{"compound": "orthorhombic In4P3As", "space_group": "I212121, orthorhombic", "method": "PBEsol", "Hill-averaged shear modulus GH [GPa]": 30.78, "Hill-averaged Young's modulus [GPa]": 79.55, "polycrystalline Poisson's ratio ν (Hill average)": 0.292, "empirical Vickers hardness estimate [GPa]": 4.647}
{"compound": "Mo3VS4Te4", "space_group": "Imm2", "method": "rVV10", "lattice parameter a [Å]": 3.404, "unit cell dimension b [Å]": 26.77, "c-axis length [Å]": 5.855}
{"compound": "In3TaO4", "space_group": "Imm2", "method": "MS1", "remark": "doubtful", "orientationally averaged effective hole mass (harmonic average) [m₀]": 1.187}
{"compound": "AlGeTe3", "space_group": "Cmc21", "system": "sheet, 2 layers", "method": "r2SCAN+rVV10", "electronic density of states near the Fermi level (within about 0.2 eV) [states/eV per atom]": 0.413}